PBEsol at r2SCAN's lattice predicts that the complex formed by a substitutional silicon impurity at the aluminum site and a substitutional carbon impurity at the oxygen site in alpha-Al2O3 (space group R-3c, No. 167) (charge state +2, C1 symmetry) has a defect bond length d_C-O from a single-k-point calculation in the 80-site supercell of 1.542 angstrom and a mean bond length d_Si–O from the defect Si to its 3 nearest O atoms (80-atom host supercell, 1×1×1 k-mesh) of 1.789 angstrom.

r2SCAN+rVV10 predicts that a C atom (bonded to O and Cr, and to O of the surface) of intact adsorbed Cr(CO)6 on hydroxylated monoclinic HfO2(-111), with 2.3 terminal OH and 2.3 bridging OH per nm² (coverage 0.76 per nm²) (remark: a bond of the surface opens) has a carbon–oxygen bond length of 1.32 angstrom, a carbon–chromium bond length of 2.07 angstrom, a bond length between adsorbate C and surface O of 1.28 angstrom and a perpendicular height above the outermost heavy atom of the adsorbate-free substrate of 0.5 angstrom.

r²SCAN predicts that the complex formed by a substitutional yttrium impurity at the zirconium site and a substitutional carbon impurity at the oxygen site in monoclinic ZrO2 (charge state 0, 3-fold coordinated O site, C1 symmetry) has a C-O bond distance at the defect site of 1.447 angstrom and a total spin magnetic moment of 1 μB.

r2SCAN+rVV10 gives a C atom (in a molecule with no bond to the surface; bonded to O and 2 C; one of 2 alike) of intact adsorbed hexafluoroacetylacetone (enol) on a-Si3N4 with 4.3 NH2/nm² and 4.3 NH/nm² (adsorption density 0.86 nm⁻²) (remark: one small patch, and a learned potential made the glass; the surface is metastable, as it has a lower form; at best metastable, as a reacted form is lower) a carbon–oxygen bond length of 1.24 angstrom, a shortest C-C bond distance of 1.43 angstrom, a longest C-C bond distance of 1.54 angstrom and a perpendicular height above the outermost heavy atom of the adsorbate-free substrate of 1.3 angstrom.